First-principles data

Formula & Space group & System & Theory & Remark & Surface energy [J/m²] & experimental value \\
\hline
tetragonal CaN$_{2}$ & I4/mmm, #139 & (100) face, 5.4 Å slab & PBE+D3 & - & 0.84 & - \\
Mn3Ge & Pm-3m & (111) surface, 4.1 Å film & DFT-PBEsol & - & 1.95 & - \\
orthorhombic AuCuIn$_{8}$ & C222, #21 & (010) face, 6.0 Å slab & DFT-PBE & - & 0.37 & - \\
beta-SbO2 & C2/c & (001) surface, 9.1 Å film & PBE+D3(BJ) & doubtful: it includes the strain energy of another functional's geometry & 1.41 & - \\
hexagonal Na$_{2}$LiSbO$_{4}$ & P$\bar{6}$m2, #187 & (11$\bar{2}$0) face, 9.0 Å slab & DFT-PBEsol & - & 0.38 & - \\
rhombohedral Ga$_{2}$CO & R3m, #160 & (11$\bar{2}$0) face, 9.9 Å slab & DFT-PBEsol & - & 1.25 & - \\
orthorhombic MgCdZn$_{2}$O$_{4}$ & Amm2, #38 & (010) face, 11.8 Å slab & DFT-r2SCAN & - & 2.58 & - \\
rock-salt MgO & - & (001) face, 8.5 Å slab & DFT-r2SCAN & doubtful: it includes the strain energy of another functional's geometry & 1.17 & surface energy = 1.2 J/m² ((001) face, extrapolated to 0 K) \\
beta-HgS & F-43m & (110) surface, 6.3 Å film & PET-OMat-S (machine-learned potential) & - & 0.20 & - \\
orthorhombic Ta$_{2}$NbC$_{3}$ & Immm, #71 & (001) face, 4.8 Å slab & DFT-PBE & - & 3.45 & - \\
monoclinic PdP$_{2}$ & C2/c, #15 & (100) face, 11.8 Å slab & PET-OMAD-S+D3(BJ) (machine-learned potential) & - & 1.41 & - \\
C54 TiGe2 & Fddd & (010) surface, 13.0 Å film & DFT-PBE & - & 1.27 & - \\
tetragonal In & I4/mmm, #139 & (001) face, 10.8 Å slab & MACE-MPA-0 (machine-learned potential) & doubtful & 0.36 & In (I4/mmm): mean surface energy = 0.63 J/m² (generally measured just below melting point) \\
monoclinic MoCrSi$_{2}$ & P2$_{1}$, #4 & (001) face, 14.1 Å slab & DFT-r2SCAN & - & 2.28 & - \\
ZnHgTe2 & R3m & (11-20) surface, 4.5 Å film & r2SCAN+rVV10 & - & 0.27 & - \\
tetragonal GeO$_{2}$ & I4$_{1}$/amd, #141 & (001) face, 13.7 Å slab & rigid-ion Morse (force field) & - & 1.64 & - \\